Simulation summary

## NbO [#221]
LDA (VWN) results
density of states within about 0.2 eV of the Fermi energy: 0.388 states/eV per atom

## Sr5LaN4 [#12]
vdW-DF-cx results
remark: doubtful: the average over energy may be far from the value at the Fermi level itself, and can even change the other way
density of states within about 0.2 eV of the Fermi energy: 0.295 states/eV per atom

## Ca2Ag2PbSn3 [#8], P = 0.5 GPa
DFT (PBEsol) results
density of states within about 0.2 eV of the Fermi energy: 0.345 states/eV per atom
Voigt–Reuss–Hill shear modulus: 18.36 GPa
modulus of elasticity (Hill average): 49.72 GPa
ν_H: 0.354
longitudinal sound speed in the polycrystalline material: 3.347 km s⁻¹
transverse wave speed c_T in a polycrystalline solid: 1.590 km s⁻¹

## LaCe2In2 [#44], ε_[100] = +0.8%, uniaxial
r2SCAN meta-GGA results
density of states within about 0.2 eV of the Fermi energy: 1.115 states/eV per atom
spin polarisation in the vicinity of the Fermi level: 49.80 %
maximum atom-resolved spin moment: 0.931 μB

## Cr3Mo3Ge2 [#155]
DFT (PBEsol) results
density of states within about 0.2 eV of the Fermi energy: 0.682 states/eV per atom

## TaTi5C4 [#156]
r2SCAN+D3(BJ)-ATM results
density of states within about 0.2 eV of the Fermi energy: 0.336 states/eV per atom
spin polarisation in the vicinity of the Fermi level: 10.97 %
maximum atom-resolved spin moment: 0.291 μB

## Y3B [#166]
SG4 results
density of states within about 0.2 eV of the Fermi energy: 1.609 states/eV per atom
average Fermi velocity: 2.002 10⁵ m/s

## δ-Pd2Al3 [P-3m1]
DFT (PBEsol) results
density of states within about 0.2 eV of the Fermi energy: 0.231 states/eV per atom
Voigt–Reuss–Hill shear modulus: 68.01 GPa
modulus of elasticity (Hill average): 175.7 GPa
elastic modulus C11: 223.7 GPa
elastic modulus C12: 96.93 GPa
elastic modulus C13: 88.16 GPa

## La3PbN2 [I4/mmm], on the lattice of La3SnN2
revTPSS results
density of states within about 0.2 eV of the Fermi energy: 0.581 states/eV per atom

## Y2Ni3SnGe4 [#115]
AM05 results
density of states within about 0.2 eV of the Fermi energy: 0.330 states/eV per atom

## In3As2Sb [#71]
TASK results
density of states within about 0.2 eV of the Fermi energy: 0.476 states/eV per atom

## Nb2Se3 [#11], +2.4% (100) biaxial strain
DFT (PBEsol) results
density of states within about 0.2 eV of the Fermi energy: 0.516 states/eV per atom
total energy per atom referenced to zero strain: 10.32 meV/atom
average of the two in-plane principal stresses (tension taken as positive): 3.468 GPa